Simulation summary

## W7Co6 in No. 166, +1.2% biaxial strain in the (10-10) plane
HSE results
computed band gap: 0.00 eV

## CsMg4SbAs2 in P4/mmm
mBEEF results
remark: doubtful
mean electron effective mass: 0.38 electron masses